DFT results

* Se vacancy near the interface of amorphous HfO2 on monolayer WSe2, 1.6 Å inside the WSe₂ monolayer, measured from interface 1: HSE06+D3(BJ) (remark: one site in one model; shallow levels aren't counted) lowest-energy charge state when the Fermi level lies at the monolayer WSe₂ valence-band edge 0.00 e, thermodynamically stable charge state q at EF = Ec of monolayer WSe₂ -2 e